Simulation summary

formula, symmetry, case, functional, remark, result
bare Mo(110), -, "band of the rock of CH3 bonded to Si (mixed with the rock of CH3 bonded to Mo and Si; the higher in wavenumber of 2 such; one mode per cell) at the reacting site before the step F* + SiMe3* → SiMe3F (earlier: SiMe3F dissociates at its bond to F), 1.1 nm² cell", r2SCAN+rVV10, not checked against measurements, IR intensity per cell with the field normal to the surface 0.2 km/mol
CdS, "F-43m, no. 216", pure shear stress on the (111) plane in the [1-10] direction, r²SCAN, -, strain along the plane normal under 38.5% shear -3.6 %